Computed values

| compound | space group | functional | remark | mean altermagnetic splitting in HSE06 [eV] |
|---|---|---|---|---|
| F₂O₇Ru₂Sr₃ | P2/c | a test of r²SCAN's magnetic order (no splitting calculated) | - | 0.000 |
| rutile NiF2 | P42/mnm | a study of an altermagnet's splitting in HSE06 (with r²SCAN+U's k-mesh correction) | from a coarse k-mesh | 0.042 |
| CoO₄Te | P2₁/c | a test of r²SCAN+rVV10's magnetic order (no splitting calculated) | - | 0.000 |
| NaMnCrF6 | P42nm | a test of r²SCAN+U's magnetic order (no splitting calculated) | - | 0.000 |
| FeLa₂NaO₆ | R3̄ | a test of r²SCAN+U's magnetic order (no splitting calculated) | - | 0.000 |
| FeO₄Ta | P4̄2₁m | a test of r²SCAN+rVV10's magnetic order (no splitting calculated) | - | 0.000 |
| I₂Se₂V | C2/m | a test of r²SCAN+rVV10's magnetic order (no splitting calculated) | - | 0.000 |
| tetragonal F₃KMn | I4/mcm | HSE | - | 0.000 |
| NiAs-type MnSe | - | a study of an altermagnet's splitting in HSE06 (with r²SCAN+rVV10's k-mesh correction) | from a coarse k-mesh | 0.305 |
| CsCu₂F₅ | I4₁md | a study of an altermagnet's splitting in HSE06 (with r²SCAN+rVV10's k-mesh correction) | from a coarse k-mesh | 0.057 |
| Cr₂F₁₂GaK₄ | I4₁md | a study of an altermagnet's splitting in HSE06 (with r²SCAN's k-mesh correction) | from a coarse k-mesh | 0.110 |
| Cl₄MnNi | P2₁2₁2 | a study of an altermagnet's splitting in HSE06 (with r²SCAN+U+rVV10's k-mesh correction) | from a coarse k-mesh | 0.068 |